formula  space group  system  functional  remark  result
zinc-blende ZnS  -  cobalt dopant on a zinc site, dopant: Co, 25%  AM05+U+SOC  -  M_tot per cell 2.996 μ_B; max. atomic spin moment m_s 2.628 μ_B; maximum magnitude of the site-projected orbital moment 0.259 μ_B
As2 Fe1 Li1 O7  C2  bismuth dopant on an arsenic site, substitution level 1/6  PBEsol+SOC  -  M_tot per cell 14.98 μ_B; max. atomic spin moment m_s 3.960 μ_B; maximum magnitude of the site-projected orbital moment 0.019 μ_B
Ag1 Cs1 F6 Pb1  P312  neutral lithium interstitial, 27 atoms per supercell  SOGGA  doubtful: a missing or small moment may come from starting with too little spin, or none  M_tot per cell 0.000 μ_B; max. atomic spin moment m_s 0.000 μ_B
Cu2 Mg1 O8 P2  P1  neutral phosphorus antisite on the copper site (site 2 of 2), 26 atoms per supercell  GAM  -  M_tot per cell 0.001 μ_B; max. atomic spin moment m_s 0.547 μ_B
BaSn2F5I  Pmma  S substituting for F (site 3 of 3), 1 in 20  HSE06  doubtful  M_tot per cell 1 μ_B
cubic double perovskite strontium aluminum niobate  -  sodium dopant on a niobium site, substitution level 1/4  r2SCAN  -  M_tot per cell 3.999 μ_B; max. atomic spin moment m_s 0.380 μ_B
WAlO4  C2/m  Co substituting for Al, 25% Co  vdW-DF2  doubtful  M_tot per cell 0.001 μ_B
high-pressure delta-vanadium pentoxide  -  platinum dopant on a vanadium site, dopant: Pt, 8.33%  HLE16  -  M_tot per cell 1 μ_B; max. atomic spin moment m_s 0.658 μ_B
stibnite (antimony trisulfide)  -  carbon dopant on a sulfur site (2-fold site), substitution level 1/24  r2SCAN  doubtful: the moment doesn't fit the electron count, so bands are partly filled on this k-mesh  M_tot per cell 1.556 μ_B; max. atomic spin moment m_s 0.571 μ_B
Al1 Co1 Cu1 Ta1  F-43m  manganese dopant on a cobalt site, substitution level 1/8  TASK  doubtful: the moment doesn't fit the electron count, so bands are partly filled on this k-mesh  M_tot per cell 4.331 μ_B; max. atomic spin moment m_s 2.047 μ_B
scrutinyite-type tin dioxide  -  beryllium dopant on a tin site, substitution level 1/8  optPBE-vdW  -  M_tot per cell 2 μ_B; max. atomic spin moment m_s 0.511 μ_B
In4 S1 Se2 Te1  Pm  germanium dopant on an indium site (site 4 of 8), substitution level 1/16  optPBE-vdW  doubtful: the moment doesn't fit the electron count, so bands are partly filled on this k-mesh  M_tot per cell 0.557 μ_B; max. atomic spin moment m_s 0.069 μ_B
Ir2 La1 O6  P-31m  neutral iridium vacancy defect, 27 atoms per supercell  HSE06  doubtful  M_tot per cell 6 μ_B; max. atomic spin moment m_s 1.417 μ_B
Gd2O3 (gadolinium oxide)  Ia-3  phosphorus dopant on an oxygen site, substitution level 1/24  PBEsol  -  M_tot per cell 113 μ_B; max. atomic spin moment m_s 6.857 μ_B
half-Heusler TiPtGe  F-43m  Cr substituting for Ti, 25% Cr  PBEsol+SOC  -  M_tot per cell 2.029 μ_B; max. atomic spin moment m_s 2.681 μ_B; maximum magnitude of the site-projected orbital moment 0.064 μ_B
H1 Po1 Rb3  R-3m  neutral hydrogen vacancy defect, 35 atoms per supercell  LDA  doubtful: the moment doesn't fit the electron count, so bands are partly filled on this k-mesh  M_tot per cell 0.750 μ_B; max. atomic spin moment m_s 0.096 μ_B
Ga2 Mn1 S2 Se2  P1  mercury dopant on a gallium site (site 2 of 2), substitution level 1/10  r2SCAN  -  M_tot per cell 24 μ_B; max. atomic spin moment m_s 4.363 μ_B
Ca2 La1 O6 Ru1  Pc  sodium dopant on a calcium site (6-fold site), substitution level 1/8  r2SCAN  not the ground state  M_tot per cell 11 μ_B; max. atomic spin moment m_s 1.695 μ_B
NaLiSn2Br6  R3  Al substituting for Sn (site 1 of 2), 1 in 6  PBEsol  doubtful: the moment doesn't fit the electron count, so bands are partly filled on this k-mesh  M_tot per cell 0.556 μ_B; max. atomic spin moment m_s 0.181 μ_B
γ-copper molybdate  P-1  iron dopant on a copper site (site 1 of 3), substitution level 1/6  r2SCAN+rVV10  -  M_tot per cell 9 μ_B; max. atomic spin moment m_s 3.913 μ_B
RbScIn2Cl6  R3  neutral Cl interstitial, 30-atom cell  LDA  doubtful  M_tot per cell 0.068 μ_B; max. atomic spin moment m_s 0.022 μ_B
Cd1 O6 Zn5  C2/m  neutral zinc vacancy defect (site 3 of 3), 24 atoms per supercell  BEEF-vdW  -  M_tot per cell 2 μ_B; max. atomic spin moment m_s 0.162 μ_B
B3 N6 Na1 Sr4  Im-3m  neutral nitrogen vacancy defect, 28 atoms per supercell  SCAN+rVV10  -  M_tot per cell 0.925 μ_B; max. atomic spin moment m_s 0.102 μ_B
K3NaS2O8  P-3m1  neutral H interstitial, 28-atom cell  SCAN  -  M_tot per cell 1 μ_B; max. atomic spin moment m_s 0.319 μ_B
CrAuF6  R-3  Mn substituting for Cr, 1 in 4  r2SCAN  -  M_tot per cell 5 μ_B; max. atomic spin moment m_s 2.681 μ_B
rhombohedral lanthanum aluminate  -  tantalum dopant on an aluminum site, substitution level 1/8  PBEsol  -  M_tot per cell 2 μ_B
RbTlS5  Cm  neutral Tl vacancy, 28-atom cell  PBEsol  -  M_tot per cell 0.999 μ_B; max. atomic spin moment m_s 0.145 μ_B
thortveitite-type yttrium disilicate  -  rhenium dopant on a silicon site, substitution level 1/6  r2SCAN  -  M_tot per cell 1 μ_B; max. atomic spin moment m_s 0.509 μ_B
Mn1 P1 Rb1  P4/nmm  neutral manganese vacancy defect, 24 atoms per supercell  HSEsol  doubtful: the result may owe much to the strain of another method's geometry  M_tot per cell 18.48 μ_B; max. atomic spin moment m_s 3.311 μ_B
CoC4N2H4Cl2  -  neutral N-on-C antisite in a sheet, 26-atom cell  PBEsol  -  M_tot per cell 3 μ_B; max. atomic spin moment m_s 0.942 μ_B
As6 Ga5 In2 Sb1  Imm2  neutral arsenic vacancy defect (site 6 of 6), 28 atoms per supercell  HSE12s  doubtful  M_tot per cell 0.210 μ_B; max. atomic spin moment m_s 0.034 μ_B
K2MnCl6  Fm-3m  S substituting for Cl, 1 in 24  r2SCAN  -  M_tot per cell 13 μ_B; max. atomic spin moment m_s 3.062 μ_B